DFT results

According to DFT-HSE06, a (110) slab of cubic ScZrNi$_{2}$ (Fm$\bar{3}$m, cubic) (8.9 Å thick film) has a near-Fermi-level density of states (DOS, window half-width ≈ 0.2 eV) of 0.549 states/eV per atom.

According to DFT-r2SCAN, a (10$\bar{1}$0) slab of hexagonal HfCrP (P$\bar{6}$2m, hexagonal) (22.7 Å thick film) (remark: doubtful) has a work function of 4.00 eV.

According to DFT-PBEsol, tin-site gallium (4-fold site) in rhombohedral Au$_{2}$AgSn$_{4}$ (R$\bar{3}$m, rhombohedral) (Ga doping level: 6.25%) has a near-Fermi-level density of states (DOS, window half-width ≈ 0.4 eV) of 0.380 states/eV per atom.

At the BLYP level, cadmium-site ruthenium in rock-salt CdS (Fm$\bar{3}$m, cubic) (sublattice concentration 1/27) (remark: doubtful: the moment doesn't fit the electron count, so bands are partly filled on this k-mesh) shows a net magnetic moment of the simulation cell (spin only) of 0.750 μ_B and a largest atomic spin magnetic moment of 0.511 μ_B.

According to MACE-MPA-0 (machine-learned potential), rhombohedral Li$_{3}$CuCl$_{4}$ (R3m, rhombohedral) has a compression modulus of 26 GPa.

According to DFT-HSE06, Hg substituting for In in wolframite InTaO4 (P2/c) (1 in 8) has a computed largest E$_{g}$ near the Fermi energy of 3.657 eV, a computed occupied-unoccupied gap of 1.030 eV, a net magnetic moment of the simulation cell (spin only) of 1 μ_B and a largest atomic spin magnetic moment of 0.263 μ_B.

At the DFT-HSE06 level, a neutral Na-on-Pb antisite (site 1 of 2) in KNaPb2Br6 (R3) (30-atom cell, from the pure elements) (remark: doubtful: it includes the strain energy of another functional's geometry) shows an energy of formation of 0.41 eV.

At the DFT-PBEsol level, monoclinic K$_{2}$PbSeTe (P2$_{1}$/m, monoclinic) shows an E$_{f}$ of -0.80 eV atom⁻¹.

According to HISS, a (100) slab of tetragonal Ru$_{2}$CoNiAl$_{4}$ (I4/mmm, tetragonal) (6.2 Å thick film) has a near-Fermi-level density of states (DOS, window half-width ≈ 0.2 eV) of 0.278 states/eV per atom.

According to r²SCAN+rVV10, the (11-20) surface of Y2Ni2Te (P-6m2) (8.0 Å film) has a work function of 3.71 eV.

According to PET-OMat-S (machine-learned potential), orthorhombic NbW$_{2}$Ta (Immm, orthorhombic) has a Voigt–Reuss–Hill shear modulus of 66.88 GPa, a Young's modulus E in the Hill approximation of 183.2 GPa, a Poisson's ratio (Voigt–Reuss–Hill average) of 0.369, an aggregate compressional wave velocity V$_{P}$ of 4.547 km/s, an isotropic aggregate V$_{S}$ of 2.071 km/s and a Debye temperature from elastic constants of 269.9 K.

At the DFT-r2SCAN level, a neutral silver-on-nickel antisite defect (6-fold site) in tetragonal AgNi$_{5}$Se$_{8}$ (I$\bar{4}$m2, tetragonal) (28 atoms/cell) shows an average nearest-neighbor outward relaxation at the defect site of 0.193 angstrom and a maximum atomic displacement in the host lattice of 0.233 angstrom.

According to optB88-vdW, mercury-site copper in orthorhombic CdHgOSe (Pca2$_{1}$, orthorhombic) (sublattice concentration 1/8) has a near-Fermi-level density of states (DOS, window half-width ≈ 0.4 eV) of 0.266 states/eV per atom.

According to r²SCAN+rVV10, orthorhombic ZnSnSCl$_{2}$ (Cmcm, orthorhombic) has a volumetric mass density of 4.267 g cm⁻³, a mean nearest-neighbour distance of 2.512 angstrom, a lattice constant a of 3.803 angstrom, a unit-cell edge length c of 9.119 angstrom and an average nearest-neighbor distance around Zn (CN = 6) of 2.513 angstrom.

According to r²SCAN+rVV10, a two-dimensional (2D) nanosheet of hexagonal Fe$_{3}$GeTe$_{2}$ (P6$_{3}$/mmc, hexagonal) (1-layer slab) has a net magnetization of 1.18 μ_B/atom.

At the DFT-PBEsol level, iron-site gallium in rhombohedral BiFeO$_{3}$ (sublattice concentration 1/8) shows a substitutional energy of -1.26 eV.

At the DFT-PBEsol level, a (100) slab of monoclinic Ag$_{8}$Sn$_{3}$ (C2/m, monoclinic) (13.6 Å thick film) shows a surface energy γ of 0.92 J/m^2.

According to DFT-HSE06, tetragonal Cd$_{4}$SeSPo$_{2}$ (I$\bar{4}$, tetragonal) has a volume of 32.4 Å³ per atom.

At the DFT-HSE06 level, a neutral antimony-on-arsenic antisite defect (site 5 of 5) in monoclinic In$_{6}$Ga$_{2}$As$_{5}$Sb$_{3}$ (Cm, monoclinic) (32 atoms/cell) shows a computed largest E$_{g}$ near the Fermi energy of 0.299 eV and a computed occupied-unoccupied gap of 0.299 eV.

At the DFT-r2SCAN level, a sheet of MnPdO4 (C2/m) (2 layers) (remark: not the ground state) shows an electron affinity (EA) of 6.58 eV.

At the DFT-PBEsol level, a neutral Mg vacancy (site 1 of 2) in MgZnO2 (Pmc21) (32-atom cell, from the pure elements) shows an energy of formation of 8.33 eV.

At the DFT-r2SCAN level, a (010) slab of monoclinic CuCdAlS$_{3}$ (Cm, monoclinic) (7.6 Å thick film) shows an ionization potential (IP) of 5.48 eV.

At the DFT-r2SCAN level, Ti substituting for Sc in Sc4Os7Ge6 (Im-3m) (1 in 8) shows a lattice constant a of 8.125 angstrom, an average distance from the dopant site to its 12 nearest neighbors of 2.856 angstrom and a change in average atomic volume of -0.437 %.

At the DFT-r2SCAN level, molybdenum-site zirconium in trigonal MoP (P3m1, trigonal) (sublattice concentration 1/18) shows a lattice constant a of 3.251 angstrom, a unit-cell edge length c of 3.196 angstrom, an average distance from the dopant site to its 6 nearest neighbors of 2.536 angstrom and a change in average atomic volume of 1.443 %.

According to DFT-HSE06, a neutral platinum monovacancy in tetragonal Sr$_{3}$Pt$_{4}$Zn$_{4}$ (I$\bar{4}$2m, tetragonal) (33 atoms/cell) has a near-Fermi-level density of states (DOS, window half-width ≈ 0.4 eV) of 0.303 states/eV per atom.

According to PET-OMAD-S (machine-learned potential), orthorhombic Ag$_{6}$Au$_{2}$Al (Immm, orthorhombic) has a volume of 16.5 Å³ per atom.

According to PET-OMAD-S (machine-learned potential), a (101) slab of tetragonal TaNb$_{4}$Ge$_{3}$ (I4/mcm, tetragonal) (9.1 Å thick film) has a surface energy γ of 2.04 J/m^2.

According to DFT-r2SCAN, a (010) slab of orthorhombic La$_{3}$In$_{2}$ (Immm, orthorhombic) (7.4 Å thick film) has a work function of 3.97 eV.

According to PBEsol+D3, a sheet of AuGaTe2 (Ibam) (2 layers) has an electron band mass of 0.15 mₑ.

According to MACE-MPA-0 (machine-learned potential), Ti6C2O (P42/mnm) has an E$_{f}$ of -1.12 eV atom⁻¹.

At the HSE06+D3(BJ) level, a two-dimensional (2D) nanosheet of monoclinic TiSTe (P2/m, monoclinic) (2-layer) (remark: doubtful) shows a work function of 5.09 eV.

At the DFT-HSE06 level, a neutral cobalt-on-nickel antisite defect in tetragonal NiCo$_{2}$Te$_{4}$ (I4$_{1}$/amd, tetragonal) (28 atoms/cell) shows a near-Fermi-level density of states (DOS, window half-width ≈ 0.4 eV) of 0.366 states/eV per atom.